crystal & symmetry & system & method & remark & result & experimental value \\
\hline
WPd4 & I4/m & - & DFT (r2SCAN) & - & average volume per atom 15 Å^3/atom & - \\
Al$_2$B & P$\bar{3}$m1 & using the Al$_2$C cell parameters & rVV10 & - & theoretical energy band gap 0.0 eV & - \\
Hf$_3$PtAl$_3$Si$_2$ & P$\bar{6}$2m & - & DFT-PBEsol & - & lowest zone-centre optic mode frequency (negative when imaginary) 51.59 cm⁻¹; phonon resistivity ρ$_{ph}$ perpendicular to c at room temperature 119.5 μΩ-cm; 300 K lattice-scattering resistivity along c 185.1 μΩ-cm; λ$_{ep}$ 1.105; electronic mean free path at room temperature 1.734 nm & - \\
TiV$_4$W & F$\bar{4}$3m & under biaxial strain of +1% in the (001) plane & SevenNet-l3i5 (machine-learned potential) & - & average volume per atom 15 Å^3/atom & - \\
CoNbO$_3$ & R$\bar{3}$ & - & PET-OMat-S (machine-learned potential) & not the ground state & incompressibility 136 GPa & - \\
Sc$_3$Cu$_2$Zn & P4/mmm & under uniaxial strain of -1% in the [110] direction & hybrid DFT (HSE06) & - & average volume per atom 18 Å^3/atom & - \\
Pb2Sn2SSe3 & Pmm2 & +1.5% uniaxial strain along [010] & PET-OMat-S (machine-learned potential) & - & average volume per atom 29 Å^3/atom & - \\
NiRu$_3$Co$_4$ & C222 & - & PET-OMat-S (machine-learned potential) & - & average volume per atom 12 Å^3/atom & - \\
Sr2ScSbO6 & C2/m & - & optB88-vdW & doubtful & harmonic mean of the directional hole effective masses 2.117 mₑ & - \\
Y$_2$RuCo$_3$ & R$\bar{3}$m & - & DFT (r2SCAN) & - & average volume per atom 16 Å^3/atom & - \\
Nb$_5$MoSn$_2$ & P$\bar{4}$m2 & - & DFT-PBEsol & - & average volume per atom 18 Å^3/atom & - \\
MoPtNi$_2$ & Pmm2 & - & WC & doubtful: it includes the strain energy of another functional's geometry & relative energy vs. the I$\bar{4}$m2 polymorph 56.09 meV atom⁻¹ & - \\
ZrTi2Ga4 & I4/mmm & - & AM05 & - & formation energy -0.6 eV/atom & - \\
PdMg$_5$ & P$\bar{6}$2m & - & DFT (r2SCAN) & - & ρλ along the c-axis 11.03 10⁻¹⁶ Ω m² & - \\
SrGe$_2$Te$_3$ & P$\bar{3}$m1 & - & PET-OMAD-S (machine-learned potential) & - & Hill shear modulus 27.11 GPa; aggregate Young's modulus Y (VRH) 67.36 GPa; stiffness matrix element C11 75.57 GPa; stiffness matrix element C12 17.31 GPa; stiffness matrix element C13 34.91 GPa; stiffness matrix element C33 68.12 GPa & - \\
Ag$_2$Bi$_2$S$_3$Se & C2 & - & DFT-PBEsol & - & average volume per atom 22 Å^3/atom & - \\
silver indium ditelluride (AgInTe$_2$) & I$\bar{4}$2m & under biaxial strain of -0.5% in the (110) plane & GW (G0W0@r2SCAN) & - & theoretical energy band gap 1.8 eV & unstrained AgInTe2 (chalcopyrite, I-42d): band gap 0.96 eV \\
LiAgB$_2$Se$_4$ & I$\bar{4}$ & - & DFT (r2SCAN) & - & formation energy -0.4 eV/atom & - \\
Ti$_2$VSi$_3$ & Amm2 & under biaxial strain of +1.6% in the (100) plane & DFT (LDA) & - & electronic density of states near the Fermi level (within about 0.2 eV) 0.704 states/eV per atom & - \\
Ba$_2$ZnSeO$_6$ & Fm$\bar{3}$m & - & MACE-MPA-0+D3(BJ) (machine-learned potential) & - & formation energy -2.0 eV/atom & - \\
InGaMo$_2$O$_8$ & P$\bar{3}$m1 & - & DFT (r2SCAN) & - & formation energy -1.9 eV/atom & - \\
Sc$_2$ZrN$_3$ & Immm & - & DFT (r2SCAN) & - & average volume per atom 12 Å^3/atom & - \\
Na2CdO2 & I4/mmm & - & DFT (LDA) & - & average volume per atom 14 Å^3/atom & - \\
3R-copper indium oxide & - & - & DFT-PBEsol & - & θ$_D$ from the mean sound velocity 336.6 K; stiffness matrix element C11 180.2 GPa; stiffness matrix element C12 79.08 GPa; stiffness matrix element C13 110.6 GPa; stiffness matrix element C33 343.5 GPa; stiffness matrix element C44 17.85 GPa & - \\